First-principles data

Calculations on the (110) surface of BaBi2Ta2O9 (Cmc21) with r²SCAN yield a γ_surf of 0.95 J/m².